Simulation summary

* breakup of the free negative ion Rh(N2)⁻ into N2 and a singly charged rhodium anion: ωB97M-V//ωB97X-D3(BJ) (remark: not checked against measurements; unsure, as CCSD(T) disagrees; an atom's spin-orbit lowering may be too small) 0 K dissociation energy 0.41 eV
* gas-phase reaction MoOCl⁻ → MoO⁻ + Cl: ωB97M-V//ωB97X-D3(BJ) (remark: not checked against measurements; a ground state's spin is unsure) 0 K dissociation energy 5.08 eV
* the gas-phase dissociation ClO2F⁺ (in loosely held pieces) → ClOF⁺ + O: ωB97M-V//ωB97X-D3(BJ) (remark: not checked against measurements) 0 K dissociation energy 1.13 eV
* gas-phase dissociation AlMe3(NMe3)⁺ → AlMe3⁺ + NMe3: ωB97M-V//ωB97X-D3(BJ) (remark: not checked against measurements) 0 K dissociation energy 2.24 eV
* gas-phase dissociation MgCl(NMe2)⁻ → Mg(NMe2)⁻ + Cl: ωB97M-V//ωB97X-D3(BJ) (remark: not checked against measurements) 0 K dissociation energy 4.34 eV
* gas-phase dissociation BEt2Cl⁺ → BEt2 + Cl⁺: ωB97M-V//ωB97X-D3(BJ) (remark: not checked against measurements) 0 K dissociation energy 8.76 eV
* gas-phase fragmentation of precursor ion Fe(C4H6)(CO)2⁺ to product ion Fe(C4H6)(CO)⁺ and neutral CO, ligand: butadiene: ωB97M-V//ωB97X-D3(BJ) (remark: not checked against measurements; a ground state's spin is unsure) 0 K dissociation energy 0.75 eV
* gas-phase dissociation SnHMe2⁺ → SnMe2 + H⁺: ωB97M-V//ωB97X-D3(BJ) (remark: not checked against measurements) 0 K dissociation energy 8.75 eV